Within HSE06 on r2SCAN geometries, an In atom (with a share of the trapped electrons; neighbours O at 2.22, 2.25, 2.28 and 2.35 Å; nearest metal In at 3.03 Å; 1.52 Å from the defect) at an O vacancy (charge 0; the missing O was bonded to 2 In and 1 Ga; nearest metals In at 1.5 Å, In at 1.6 Å, Ga at 2.9 Å, Ga at 3.1 Å and In at 3.4 Å) in a-InGaZnO (In:Ga:Zn = 3:1:2) (remark: such values missed their lab check, which had only other elements; a learned potential made the glass; it may ionize in a larger cell; includes a lasting rearrangement of the glass) is found to have a quadrupole coupling C_Q of ¹¹⁵In of -231 MHz and a field-gradient asymmetry η of 0.53.

Within HSE06, O vacancy near the amorphous Al₂O₃/amorphous InGaZn₄O₇ interface (6.4 Å deep in the a-InGaZn₄O₇ layer measured from interface 1, bonded to 1 Ga, 1 In and 2 Zn) (remark: one site in one model; the glass itself may hold the carrier; not converged with the cell's size; a lower structure may be missing; this method missed its lab check; includes rebonding) is found to have a mass-weighted displacement ΔQ between the charge states (+2/0) of 18.4 amu^½ Å.

the gas-phase DEA channel Mo(NH₂)₄ + e⁻ → Mo(NH₂)₃ + NH₂⁻ was studied in ωB97M-V//ωB97X-D3(BJ) (remark: not checked against measurements), where its thermochemical threshold energy at 0 K equals 2.34 eV.

Within r2SCAN+rVV10, Sb_Se defect in a free-standing 1T-PtSe₂ monolayer (remark: a lower bound, as the guest's own compounds aren't counted; not checked against measurements) is found to have a formation energy when neutral (Pt-rich, with Sb from solid Sb) of 0.58 eV and a formation energy when neutral (Se-rich, with Sb from solid Sb) of 1.11 eV.

Within PBEsol on rescaled r2SCAN geometries, interstitial F (Fᵢ) diffusion in CoAl intermetallic (Pm-3m, no. 221) (remark: not checked against measurements; run without spin, though r2SCAN would give the crystal moments) is found to have a migration barrier for diffusion in three dimensions (without zero-point energy) of 0.25 eV and a migration barrier for diffusion in three dimensions (with zero-point energy from r2SCAN) of 0.23 eV.

A C atom (bonded to 4 Si at 1.82 to 1.87 Å; 2.6 Å from the defect's centre; 1.5 Å into the 4H-SiC from the interface at the Si face (0001) of 4H-SiC) at a C dangling bond (backed by three Si, a C adatom on the hollow site) (charge 0; spin moment 1 μB; 0.4 Å into the amorphous SiO2 from the interface at the Si face (0001) of 4H-SiC) in a stack of SiO2 on the polar faces of 4H-SiC (model 3) was studied in PBEsol ΔSCF on HSE06 geometries (remark: atoms' shifts narrowly missed their lab check; one small model of the interface), where its initial-state part of the C 1s shift (relative to the mean line inside the 4H-SiC without the defect) equals -0.60 eV and its final-state (screening) part of the C 1s shift (relative to the mean line inside the 4H-SiC without the defect) equals 0.10 eV.

Within r2SCAN+rVV10, Cl adsorbed on free-standing monolayer 1T-SnS₂ (remark: such values missed their lab check) is found to have a transition level above valence band (+1/-1) of 1.32 eV, a transition level below conduction band (+1/-1) of 0.63 eV and a transition level relative to the vacuum level (+1/-1) of -5.79 eV.

Within PBEsol ΔSCF on r2SCAN+rVV10 geometries, a Cl atom (bonded to Zr, and to Si of the surface; one of 2 alike) of intact adsorbed ZrCl4 on bare Si(100) p(2×2) surface with tilted dimers (adsorption density 0.85 nm⁻²) (remark: not checked against measurements; partly dissociated, with a bond stretched by over 18%; at best metastable, as a reacted form is lower) is found to have a core-level Cl 2p3/2 binding-energy shift (relative to Cl bonded to Zr in gaseous ZrCl4) of -1.34 eV.

Zr5AgIn3 (P63/mcm) (r2SCAN structure) was studied in HSE06, where its ballistic conductance per area (across the (0001) plane) equals 0.590 ×10¹⁵ S/m², its ballistic conductance per area (across the (10-10) plane) equals 0.276 ×10¹⁵ S/m², its ballistic conductance per area (across the (11-20) plane) equals 0.276 ×10¹⁵ S/m² and its ballistic conductance per area (across the (10-11) plane) equals 0.493 ×10¹⁵ S/m².

Within r2SCAN+rVV10, H2 adsorbed on a full inhibitor layer of (dimethylamino)trimethylsilane (bound by SiMe3(NMe2) + H* → SiC3H9* + C2H7N; 3.0 per nm²) on hydroxylated m-ZrO₂(-111) with 4.5 bridging OH/nm² (surface cell area 1.33 nm²) is found to have a change in the cell's dipole moment on adsorption (positive if its positive end points outward) of 0.02 e Å, a zero-point correction to the adsorption energy of 0.02 eV and a harmonic entropy of adsorption (250 °C, 1 bar) of -36 J/(mol K).

Within r2SCAN, an In atom (neighbours O at 2.08, 2.11, 2.11, 2.14, 2.26 and 2.27 Å; nearest metal Ga at 3.08 Å; 5.13 Å from the defect) at an O vacancy holding one H (charge 0; as H on metal; the missing O was bonded to 1 In, 1 Ga and 1 Zn; nearest metals Zn at 1.8 Å, Ga at 1.8 Å, In at 2.5 Å, Ga at 3.1 Å and Zn at 3.2 Å) in a-InGaZnO (In:Ga:Zn = 1:3:2) (remark: not checked against measurements; a learned potential made the glass; this method's Ga and In couplings were 30 to 70% too small in two measured radicals; the isotropic part lacks core polarization; this form is never the stable one in HSE06) is found to have an isotropic ¹¹⁵In hyperfine coupling of 77.5 MHz, a principal ¹¹⁵In hyperfine value (smallest in size) of 74.3 MHz, a principal ¹¹⁵In hyperfine value (middle in size) of 74.7 MHz and a principal ¹¹⁵In hyperfine value (largest in size) of 83.4 MHz.

Within r2SCAN on r2SCAN+rVV10 geometries, a surface O atom (bonded to H and Si, and to Hf of the adsorbate; donating an H bond to O; level with the adsorbate-free surface's top heavy atom) beside the adsorbed product of the step O-HfCl3* + H2Se → O-HfCl2(SeH)* + HCl (earlier: HfCl4 binds at O-H and loses Cl as HCl) on (101)-oriented α-cristobalite SiO₂ with a single-silanol surface concentration of 4.9 × 10¹⁴ cm⁻² (adsorption density 0.61 nm⁻²) (remark: the product may have lower forms) is found to have a Bader charge of O (ground state) of -1.48 e and a Bader charge of O (with the core hole, counting its charge) of -1.05 e.

a ferromagnetic Ni(111) slab with one N-for-Ni substitution 4.0 Å below the surface (off-site relaxation of N) was studied in BEEF-vdW on rescaled rev-vdW-DF2 geometries (remark: the same calculation in rev-vdW-DF2 missed its lab check on pure metals), where its substitution energy (N taken from gaseous NH3 minus 3/2 H2, Ni returned to ferromagnetic solid Ni) equals 2.87 eV.

Within r2SCAN+rVV10, initially bare Pt(111), after adsorbing 30.0 O per nm² (0.80 nm² cell) (remark: a rebuilt layer, which a real surface needn't reach; r2SCAN+rVV10's magnetism here may be an artefact; this method missed its lab check on level shifts) is found to have a work function of 5.82 eV and a change in work function from the unmodified surface of 0.03 eV.

An O atom (of a hydroxyl; neighbours Zn at 1.99 Å (which has 5 O), Ga at 2.07 Å (5 O), In at 2.24 Å (6 O); H at 1.025 Å; 1.03 Å from the defect) at interstitial H (charge +1; as a hydroxyl; nearest metals Zn at 2.3 Å, In at 2.6 Å, Ga at 2.7 Å, In at 2.7 Å and In at 2.9 Å) in a-InGaZnO (In:Ga:Zn = 4:1:1) (broadened by 1 eV, energy scale aligned to the experimental peak of ZnO) was studied in LAK with a full core hole on r2SCAN geometries (remark: such values missed their lab check; a learned potential made the glass; includes a lasting rearrangement of the glass), where its onset of the O K-edge absorption (where the cross-section reaches 0.25 Mb) equals 533.30 eV, its centroid of the O K-edge absorption (over 528 to 548 eV) equals 539.95 eV, its peak energy of the O K-edge absorption (1st of 2 peaks) equals 534.4 eV and its peak energy of the O K-edge absorption (2nd of 2 peaks) equals 540.7 eV.

Within r2SCAN ΔSCF on r2SCAN+rVV10 geometries, a C atom (in C2H5; bonded to 2 H and C, and to 2 Ru of the surface; one of 2 alike) of reacted GaEt3 (split into C2H5Ga (on Al and Ru) and 2 × C2H5 (on Ru)) on bare RuAl (110) substrate (adsorption density 1.00 nm⁻²) (remark: its lab check passed, but had no case like this; other products may be lower) is found to have a core-level C 1s binding energy (from the Fermi level, calibrated to one measured line) of 284.78 eV.

Within optB88-vdW//rev-vdW-DF2, the reaction Mo((CH3)3CN)2(N(CH3)2)2* + H* → Mo((CH3)3CN)2(N(CH3)2)* + HN(CH3)2* on Mo/N-terminated β-Mo2N(001) (remark: this method puts whole depositions too far uphill; the program warned about an electronic state) is found to have a reaction energy (each species adsorbed separately) of -0.10 eV.

Within HSE06+rVV10 on r2SCAN+rVV10 geometries, one K atom on freestanding single-layer h-BN with an isolated B monovacancy (remark: the same calculation in r2SCAN+rVV10 missed its lab check) is found to have a binding energy (at its deepest site, against the free atom, positive if bound) of 4.17 eV, an energy relative to the free atom (at the transition state for passing through) of 1.65 eV, an energy relative to an adatom on the pristine sheet (at its deepest site) of -3.98 eV and an energy relative to an adatom on the pristine sheet (at the transition state for passing through) of 1.84 eV.

Within r2SCAN + Boltzmann transport, NbPd₂ intermetallic (Immm, no. 71) (remark: this method missed its lab check) is found to have a phonon-limited resistivity at 295 K (along a) of 9.85 μΩ cm, a phonon-limited resistivity at 295 K (along b) of 10.5 μΩ cm, a phonon-limited resistivity at 295 K (along c) of 20.5 μΩ cm and a phonon-limited resistivity at 295 K (averaged over directions) of 12.2 μΩ cm.

Within r2SCAN, dissolved W in Ti (P63/mmc) (remark: this method missed its lab check on differences between solutes; this route is in doubt) is found to have an equilibrium activation energy of diffusion by vacancies, from its most stable site of 2.81 eV.

a Ga dangling bond (backed by three N) with added OH near the interface of Al2SiO5 on GaN(0001) (in the GaN, 0.8 Å away from interface 1 with Al₂SiO₅, gallium face (0001)) was studied in HSE06 (remark: one site in one model; the site was built around H, so may be tight; a lower structure may be missing; the passivant also bonds to other atoms; not checked against measurements), where its passivation reaction energy (negative if exothermic) exchanging atoms with O2 molecules and H2 molecules (Fermi level at mid-gap of GaN) equals -2.47 eV and its passivation reaction energy (negative if exothermic) from H2O, releasing 1/2 H2 (Fermi level at mid-gap of GaN) equals 0.14 eV.

A free-standing (110) slab, 0.38 nm thick, of NiSi₂ (nickel silicide) (Fm-3m, no. 225) (2 monolayers, 300 K, transport along [1-10]) was studied in r2SCAN (remark: not checked against measurements), where its ballistic conductance per width (Fermi level shifted by -0.2 eV) equals 1.48 G₀/nm, its ballistic conductance per width (Fermi level shifted by -0.1 eV) equals 1.56 G₀/nm, its ballistic conductance per width (Fermi level shifted by +0.1 eV) equals 2.87 G₀/nm and its ballistic conductance per width (Fermi level shifted by +0.2 eV) equals 3.53 G₀/nm.

hexafluoroacetylacetone (enol) adsorbed on 4H-SiC(0001), with one OH on each top Si atom (molecular adsorbate, areal density 1.02 nm⁻²) was studied in r2SCAN+rVV10 (remark: not checked against measurements; an idealized termination), where its adsorption energy (negative if bound) equals -0.71 eV.

Within PBE0-D3(BJ)//ωB97X-D3(BJ), gaseous TaCl(NMe2)⁻ (triplet, anion of: chloro(dimethylamido)tantalum) (remark: the singlet is spin-contaminated, so the true gap is probably about twice this; a ground state's spin is unsure) is found to have an electronic energy of the singlet relative to the triplet of 0.22 eV.